DFT results

[harmonic transition-state theory on optB88-vdW//rev-vdW-DF2] SiCl₂N(C(CH₃)(NCH₃))(CH₃)* → SiClN(C(CH₃)(NCH₃))(CH₃)* + Cl* on the Co/Si-terminated CoSi(100) surface (remark: the same calculation in rev-vdW-DF2 missed its lab check on barriers): log10 of the forward rate constant in s⁻¹ (200 °C) = 5.7, log10 of the forward rate constant in s⁻¹ (300 °C) = 7.1, log10 of the forward rate constant in s⁻¹ (400 °C) = 8.0, log10 of the backward rate constant in s⁻¹ (300 °C, per site at unit coverages) = 11.4
[PBE0-D3(BJ)] gas-phase reaction Ti(C5Me5)(OMe)3 + NH3 → Ti(C5Me5)(NH2)(OMe)2 + MeOH (remark: not checked against measurements; the saddle lies below the separated products; the barrier from the reactants' complex may be much higher): activation enthalpy at 298 K (one step, from separated reactants) = 53.7 kJ/mol, activation entropy at 298 K and 1 bar (one step, from separated reactants) = -180 J/(mol K)
[r²SCAN] wurtzite-structure ZnO with 8.33% of its cation sites occupied by Cd, stress-free, Zn₄₄Cd₄O₄₈ SQS supercell, one configuration (remark: not checked against measurements): static permittivity perpendicular to c (at fixed strain) = 9.11, static permittivity along c (at fixed strain) = 9.99
[r²SCAN] monoclinic P21/c ZrO₂ doped with 6.25% Si on the cation sites, epitaxially strained to the (001) plane of the polar phase at +3% biaxial strain, in its own lowest-energy orientation, single Zr₃₀Si₂O₆₄ SQS (remark: not checked against measurements): mean static permittivity (at fixed strain) = 19.8, static permittivity normal to the film (at fixed strain, with its long axis in the film's plane and its twofold axis in the film's plane) = 21.2, mean optical permittivity = 4.72, lowest principal static permittivity (at fixed strain) = 17.1, middle principal static permittivity (at fixed strain) = 20.7, highest principal static permittivity (at fixed strain) = 21.4
[r2SCAN on r2SCAN+rVV10 geometries] pristine NiAl (110) facet, reacted hexafluorobutadiene (split into 2 × F (on Al) and C4F4 (on Al and Ni)), 1.08 nm⁻² coverage (remark: other products may be lower): work function with the adsorbate = 5.38 eV
[binary-encounter-Bethe (BEB) theory on Hartree-Fock orbitals with an ωB97M-V threshold] gaseous VO2Br, name: bromodioxovanadium (remark: not checked against measurements; Hartree-Fock's electronic state may differ from DFT's): total electron-impact ionization cross section at 100 eV = 8.91 Å², total electron-impact ionization cross section at 200 eV = 7.40 Å², total electron-impact ionization cross section at 500 eV = 4.54 Å², total electron-impact ionization cross section at 1000 eV = 2.81 Å²
[harmonic transition-state theory on optB88-vdW//rev-vdW-DF2] surface reaction CH₃C_ads → CH₂C_ads + H_ads on TiN(100), N/Ti termination (remark: the same calculation in rev-vdW-DF2 missed its lab check on barriers; the saddle has no imaginary mode on a rigid slab): log10 of the forward rate constant in s⁻¹ (200 °C) = 3.3, log10 of the forward rate constant in s⁻¹ (300 °C) = 4.8, log10 of the forward rate constant in s⁻¹ (400 °C) = 5.9, log10 of the backward rate constant in s⁻¹ (300 °C, per site at unit coverages) = 8.5
[r2SCAN-D4//ωB97X-D3(BJ)] gaseous GaMe2(nPr), name: dimethyl(propyl)gallium (remark: this method's mean absolute error is over its lab check's limit): vertical ionization energy = 8.65 eV
[r2SCAN-D4//ωB97X-D3(BJ)] reaction ZrCl₄(g) + Si₂H₆(g) → Zr(SiH₃)Cl₃(g) + SiH₃Cl(g) (remark: not checked against measurements): activation enthalpy at 298 K (from separated reactants, singlet path) = 144.5 kJ/mol
[r2SCAN ΔSCF on r2SCAN+rVV10 geometries] amorphous Si₃N₄ surface with 4.3 NH₂ and 4.3 NH groups per nm², Si atom (in C3H9Si; bonded to 3 C, and to N of the surface) of the adsorbed product of the step N-H* + SiMe3(NMe2) → N-SiMe3* + HNMe2, 0.86 nm⁻² coverage (remark: its lab check passed, but had no case like this; one small patch, and a learned potential made the glass; the surface is metastable, as it has a lower form; the product may have lower forms): core-level Si 2p3/2 binding energy (from the vacuum level of the adsorbate-free surface, calibrated to one measured line) = 104.49 eV, core-level Si 2p3/2 binding-energy shift (relative to the substrate's own line) = -0.74 eV, initial-state part of the Si 2p3/2 shift (relative to the substrate's own line) = -1.10 eV, final-state (screening) part of the Si 2p3/2 shift (relative to the substrate's own line) = 0.36 eV
[ωB97M-V//r2SCAN+rVV10] (010)-oriented β-Ga₂O₃ with a hydroxylated surface, 5.8 terminal and 5.8 bridge-bonded OH per nm², reaction O-H* + O-Sn(NMe2)3* → (O)2Sn(NMe2)2* + HNMe2 (later ligand exchange; following O-H* + Sn(NMe2)4 → O-Sn(NMe2)3* + HNMe2; the grafted Sn is bonded to one O and one OH of the surface), A = 1.37 nm² per surface cell (remark: not checked against measurements; the initial surface has a lower form): reaction energy (to the separated products) = 1.04 eV, reaction energy (to the separated products, at the best site found) = 0.04 eV, reaction energy (to the adsorbed products, before desorption) = -0.67 eV
[ωB97X-D3(BJ)] gaseous TiCl4(PMe3)⁺, doublet, cation of: tetrachloro(trimethylphosphine)titanium: highest Hirshfeld spin population on one Cl atom = 0.05, Hirshfeld spin population on the trimethylphosphine ligand = 0.84
[B2GP-PLYP-D3(BJ)//ωB97X-D3(BJ)] gas-phase ion-pair formation e⁻ + Rh(acac)2 → Rh(acac)⁺ + acac⁻ + e⁻, acac: acetylacetonato (remark: not checked against measurements): thermochemical threshold energy at 0 K = 8.26 eV
[r2SCAN with semicore states] amorphous In-Ga-Zn-O (In:Ga:Zn = 4:1:1), In atom (bonded to 6 O at 2.07 to 2.35 Å), undefected host, quenched structure no. 4 (remark: such values missed their lab check, which had only other elements; a learned potential made the glass; the sign means little, as η is near 1): quadrupole coupling C_Q of ¹¹⁵In = 265 MHz
[TASK on r2SCAN geometries] GaAs (F-43m) at 6.25% Cd occupancy of the Ga site (1.4×10²¹ Cd atoms per cm³), periodic dopants in charge state q = 0, undoped lattice parameters from r2SCAN, w/o SOC (remark: the same calculation in HSE06 missed its lab check): calculated change in the band gap on doping (between the host-like band edges) = -0.048 eV
[DD-PBE0 on r2SCAN geometries] an extra Ru atom in amorphous Zr2Al2O7, charge +2, mean over cells (remark: not checked against measurements; a learned potential made the glass; a lower path may be missing): barrier to migrate 10 Å from its lowest site = 3.68 eV
[transition-state theory on HSE06-D3(BJ)//r2SCAN+rVV10] methylated amorphous SiO2 (a model of SiOCH), with 2.8 Si-CH3 and 1.4 OH per nm², tris(acetylacetonato)iridium adsorbed on a full inhibitor layer of (dimethylamino)trimethylsilane (bound by SiMe3(NMe2) + H* → SiC3H9* + C2H7N; 0.7 per nm²), 1.45 nm² cell, gas at 10 Pa (remark: not checked against measurements; crowded by its periodic images; one patch of a glass that a learned potential made; the slab may have a lower form; with estimated vibrations): log10 of the equilibrium fractional coverage by the intact molecule, ignoring reactions (250 °C) = -4.8
[rev-vdW-DF2] subsurface interstitial P under the Si-terminated CoSi2(111) surface, 2.0 P atoms/nm², most stable site up to 2.58 Å deep (remark: metastable, as a structure with a displaced host atom lies over 1 eV lower): height of P above the clean surface's top atoms = -1.93 Å, distance from P to the nearest Si = 2.18 Å, distance from P to the nearest Co = 2.26 Å, Bader charge of P = -0.89 e
[LC-ωPBE-D3(BJ)/SMD//B3LYP-D4] H₃PO₄-promoted hydrolytic cleavage of the Si–N bond of Si(OSiH₃)(NH₂)₂-NHSiH₃ (a cluster representing silicon oxynitride) in water, with 3 extra explicit water molecules and 1 M etchant, via an associative route other than the lowest route identified (remark: this method missed its lab check; ωB97M-V's Si-N barriers are far below those from measured etch rates): Gibbs energy barrier at 25 °C (largest rise from the reactants or any minimum reached first) = 100.1 kJ/mol
[r²SCAN] In-doped tetragonal (P42/nmc) HfO₂ with In on 12.5% of cation sites and compensating vacancies on 3.12% of O sites, stress-free, Hf₂₈In₄O₆₂ SQS supercell, one configuration (remark: the same calculation in r2SCAN+rVV10 missed its lab check; the tetragonal cell is distorted, and is tetragonal only on average; the cell is held, and may deform if free): mean static permittivity (at fixed strain) = 31.4, lowest principal static permittivity (at fixed strain) = 22.5, middle principal static permittivity (at fixed strain) = 29.6, highest principal static permittivity (at fixed strain) = 42.1
[LAK on r2SCAN geometries] amorphous In-Ga-Zn oxide (In:Ga:Zn = 2:2:1), O atom (bonded to 1 In and 2 Ga at 1.85 to 2.14 Å), defect-free, quenched sample 8 (remark: such values missed their lab check; a learned potential made the glass): quadrupole coupling C_Q of ¹⁷O = 4.82 MHz
[r2SCAN+rVV10//rev-vdW-DF2] Mo(CO)₂* dissociation into Mo(CO)* and CO* on N-precovered Mo(321) (10.8 N/nm²), in-plane cell area 1.11 nm² (remark: the same calculation in rev-vdW-DF2 missed its lab check on clean surfaces' barriers; the surface itself rearranges; the layer rearranges into a lower form than its reference; the layer has a lower arrangement that the search missed; the layer rearranges into a higher form than its reference, and a lower one may exist; the search may have missed a lower arrangement of the layer; only an estimate, as no saddle converged): reverse activation barrier from the separately adsorbed products = 1.19 eV
[r2SCAN+rVV10] amorphous phosphosilicate with a 1:8 phosphorus-to-silicon atom ratio (represented by Si₃₂P₄O₇₄), reaction P-O + H2 → P-H + H-O of one molecule with one P-O bond, one site selected for a low-lying product, d(P–O) = 1.58 Å, ∠P–O–Si = 147°, attacked P with 4 O neighbors, leaving O with 1 P and 1 Si (remark: not checked against measurements; the glass is a bond-switching model): energy of the molecule beside the bond before it reacts (relative to the free gas and the empty glass) = -0.04 eV
[r2SCAN+rVV10] Si₂N₂O (amorphous), reaction Si-O + H2 → Si-H + H-O of one molecule with one Si-O bond, one bond selected for low E_TS, r = 1.64 Å, θ(Si–O–Si) = 115°, nearest neighbors of attacked Si: 1 O and 3 N, of leaving O: 2 Si (remark: a learned potential made the glass; the attacked bond doesn't fully break): zero-point correction to the transition-state energy (relative to the free gas and the empty glass) = 0.13 eV, zero-point correction to the reaction energy (from the free gas and the empty glass) = 0.25 eV